| Compound | Symmetry | Case | Functional | Result |
|---|---|---|---|---|
| Ni2CuAu9 | Cmmm, No. 65 | lattice parameters set to Au9CuAg2 values | hybrid DFT (HSE06) | density of states within about 0.4 eV of the Fermi energy 0.363 states/eV per atom |
| PtNiFe6N2 | P4/mmm, No. 123 | P4/mmm-type order, 67% pairs of dissimilar atoms | DFT (PBEsol) | density of states within about 0.4 eV of the Fermi energy 1.007 states/eV per atom; spin polarization P close to the Fermi level -47.14 %; largest local magnetic moment (spin contribution) 2.366 Bohr magnetons; configurational energy (Fm-3m ordering taken as zero) -1.814 meV atom⁻¹ |
| PtV2Nb2 | Pm, No. 6 | Pm-type order, 55% pairs of dissimilar atoms | TASK | density of states within about 0.4 eV of the Fermi energy 1.009 states/eV per atom |
| Nb5TaC3Se6 | Cm, No. 8 | - | BEEF-vdW | density of states within about 0.4 eV of the Fermi energy 0.252 states/eV per atom |